{"formula": "In0.5Ga0.5As (110) surface, bare before adsorption, with 1.4 × 10¹⁴ Cl atoms/cm² adsorbed", "case": "reaction Cl(g) → Cl(surface), 1.46 nm² supercell", "xc": "r2SCAN+rVV10", "remark": "this method missed its lab check on metals; a rebuilt layer, which a real surface needn't reach; the alloy is an ordered stand-in", "mean reaction energy (from zero up to this coverage) [eV]": -3.10}